r2SCAN meta-GGA gives the Rh_Co defect in CoSi2 (Fm-3m) (rich limits from the elemental reference phases or the onset of spontaneous vacancy formation, neglecting secondary compound phases) (remark: not checked against measurements) a heat of solution of bulk rhodium at the Co-rich limit of -0.20 eV and a heat of solution of bulk rhodium at the Si-rich limit of -1.43 eV.
r2SCAN meta-GGA predicts that the Rh_Zr defect in ZrB2 (P6/mmm) (remark: not checked against measurements; may not be converged with the cell's size) has a solution energy of Rh relative to bulk Rh and bulk Zr of 4.73 eV.
optB86b-vdW on r2SCAN geometries gives the Pd_C defect in ZrC (Fm-3m) (rich limits from the elemental reference phases or the onset of spontaneous vacancy formation, neglecting secondary compound phases) (remark: not checked against measurements) a heat of solution of bulk palladium at the Zr-rich limit of 2.28 eV and a heat of solution of bulk palladium at the C-rich limit of 3.47 eV.
RPBE on rescaled r2SCAN geometries predicts that the C_i defect in Al3Ni2 (P-3m1) (most stable site, C taken from diamond) (remark: not checked against measurements) has an E_sol (no ZPE) of 2.68 eV.
r2SCAN meta-GGA predicts that Ar bound to the Ta vacancy in TaN (P-6m2) (Ar adjacent to 6 N and 8 Ta, E_f(vacancy) included, reference states: Ar gas for the solute, pure Ta for the removed atom) (remark: not checked against measurements) has an E_sol (no ZPE) of 10.55 eV and a ZPE-corrected solution energy of 10.60 eV.
r2SCAN meta-GGA predicts that interstitial Cl in Mo3Si (Pm-3n) (most stable site, Cl next to 1 Si and 3 Mo, Cl taken from HCl with release of H2) (remark: not checked against measurements) has an E_sol (no ZPE) of 8.61 eV and a ZPE-corrected solution energy of 8.63 eV.
PBEsol on r2SCAN geometries predicts that Sc on Ti's site in Ti2N (P42/mnm) (rich limits set by the pure elements or spontaneous vacancies, ignoring other compounds) (remark: not checked against measurements) has a heat of solution of bulk scandium at the Ti-rich limit of 0.50 eV and a heat of solution of bulk scandium at the N-rich limit of -1.71 eV.
HSE06 on r2SCAN geometries gives a-C:H (36% H) containing one added Ag atom (total cell charge 0, mean over cells of the lowest-energy site) (remark: not checked against measurements; the glass is a bond-switching model; charge or spin leaves the guest in some cells; an electronic state is unsure) a solution energy relative to a free Ag atom of -0.07 eV.